Crystal	Space group	Functional	Remark	Result
ordered Ba₀.₅Sr₀.₅Al₂	F4̄3m, No. 216	HSE06	-	electronic DOS in a window of about ±0.2 eV centered on the Fermi energy 0.447 states/eV per atom
CsNaPdH₂	I4mm, No. 107	PBEsol	without LO-TO splitting	highest-frequency Γ mode without LO–TO splitting 1764 cm⁻¹